PtSeS in C2/m, at 600 K by r2SCAN+rVV10 → frequency below which heat is carried in 100 nm grains (50%) 75 cm-1, frequency below which heat is carried in 100 nm grains (90%) 138 cm-1
Bi3InSn2Se8 in C2/m, at a temperature of 300 K by r2SCAN+rVV10 → median speed (heat carriers along the worst direction) 0.84 km/s, median lifetime (heat carriers along the worst direction) 18 ps